First-principles data

According to PBE, HfTaVC$_{3}$ [No. 15] has a mean bond length between the V site and its 6 nearest neighbours of 2.200 Å. According to PBE, VNbO$_{4}$ [No. 14] has a mean bond length between the V site and its 6 nearest neighbours of 2.037 Å. According to PBEsol, TiHf$_{2}$VO$_{8}$ [No. 3] has a mean bond length between the V site and its 6 nearest neighbours of 1.935 Å. At the PBEsol level, Ta$_{2}$V$_{3}$CN$_{4}$ [No. 8] shows a mean bond length between the V site and its 6 nearest neighbours of 2.109 Å.